interstitial O near the interface of amorphous Al2O3 on amorphous InGa3Zn2O8, 1.2 Å into the amorphous Al2O3 from interface 2, bonded to 1 Ga + 1 O + 1 Zn at charge +2, bonded to 2 Al + 1 Zn at charge -2 by HSE06 (remark: one site in one model; shallow levels aren't counted; includes a wider rearrangement of the stack; its depth differs with its charge) -> stable charge with the Fermi level at the VBM of amorphous InGa3Zn2O8 2 e, stable charge with the Fermi level at the CBM of amorphous InGa3Zn2O8 -2 e